crystal & symmetry & theory & result & measured \\
\hline
monoclinic lithium hexafluorozirconate & P2$_1$/c & r²SCAN & formation enthalpy -3.69 eV/atom & - \\
tetragonal MoCoNi$_2$ & I4/mmm & PBEsol & bulk resistivity at room temperature 23.7 uOhm cm & - \\
cubic Zr$_3$O$_4$F$_4$ & P-43m & r²SCAN & formation enthalpy -3.79 eV/atom & - \\
tetragonal CaPd$_2$Ge$_2$ & I4/mmm & PBEsol & volume per atom 18.4 Å³ per atom & - \\
trigonal LaCu$_4$PO & P-3m1 & r2SCAN+rVV10, from the Fermi surface & mean plasma frequency 3.15 eV & - \\
Sc2Mo3O12 & Pbcn & r²SCAN & magnetic moment 0.00 μB/atom & - \\
monoclinic KAsH$_2$ & Cm & r²SCAN & theoretical E$_g$^dir 2.32 eV & - \\
Ba2RuH6 & Fm-3m & r²SCAN & theoretical density 4.89 g/cc; crystal binding energy relative to isolated atoms 3.38 eV/atom & - \\
orthorhombic PbCuScS$_3$ & Cmcm & r²SCAN & theoretical VBM–CBM gap 1.36 eV & - \\
Ba2DySbO6 & Fm-3m & PBEsol & theoretical density 7.33 g/cc & density 7.259 g/cm³ (cubic) \\
cubic HfIr$_2$Zn & Fm-3m & phonons alone in r2SCAN, at 300 K & electronic mean free path ℓ at T = 300 K calculated with r²SCAN 78.0 nm & - \\
post-perovskite magnesium metagermanate & Cmcm & r²SCAN & magnetic moment 0.00 μB/atom & - \\
BaGaGeH & P3m1 & r2SCAN+rVV10 & theoretical density 5.57 g/cc; formation energy ΔE$_{cp}$ relative to the most competing phases -38 meV atom⁻¹; crystal binding energy relative to isolated atoms 3.55 eV/atom & - \\
tetragonal Li$_3$TaS$_4$ & I-42m & r²SCAN & modulus of rigidity 13.2 GPa; Young's modulus E 34.7 GPa & - \\
orthorhombic Cs$_2$Hg$_3$Se$_4$ & Ibam & an optimally tuned hybrid (PBE-based) & short-range HFX fraction α$_{SR}$ (tuned) 28.4 %; position variance ⟨r²⟩ − ⟨r⟩² of the tuning Wannier function 4.57 Å² & - \\
W2BeB & Amm2 & r²SCAN & formation enthalpy -0.38 eV/atom & - \\